Simulation summary

antiparallel bilayer of Bi2Se3 on InSe midway between AbbA BaCbA and AbbA CbAcB stacking, sites lettered from the bottom, anions in capitals, strained to a common lattice | DFT-LDA (remark: not checked against measurements) | energy relative to AbbA BaCbA stacking 12.52 meV per unit cell | perpendicular distance between facing atomic planes of neighbouring layers 2.885 Å | potential step (top vacuum minus bottom vacuum) -18.4 mV